Compound  Case  Functional  Remark  Relaxation energy (charge +1, from the geometry of charge 0) [eV]  Huang Rhys factor (charge +1, from the geometry of charge 0)  Effective phonon energy (charge +1, along the +1/0 configuration coordinate) [meV]  Relaxation energy (charge 0, from the geometry of charge +1) [eV]  Huang Rhys factor (charge 0, from the geometry of charge +1)  Effective phonon energy (charge 0, along the +1/0 configuration coordinate) [meV]
monoclinic hafnium dioxide  oxygen divacancy, 4-fold Hf-coordinated O site (mean distance 2.20 Å) and 3-fold Hf-coordinated O site (mean distance 2.08 Å), total magnetic moment 1 μB for q = +1 and 0 μB for q = 0  r²SCAN  such values missed their lab check  0.74  25  22  0.71  24  21